crystal, system, functional, remark, reactant adsorption energy (negative if bound) [eV], ΔE_rxn from the separated reactants to the separated products [eV], energy change from separated reactants to products still adsorbed on the surface [eV]
Si(110):Cl, "reaction GeH4(g) + Cl* → GeH3* + HCl(g) (exchange with a surface group; the two bonds swap partners) at a surface Si atom, 1.25 nm² cell", HSE06-D3(BJ)//r²SCAN+rVV10, not checked against measurements; includes the strain of a crowded layer, -0.21, 0.47, 2.71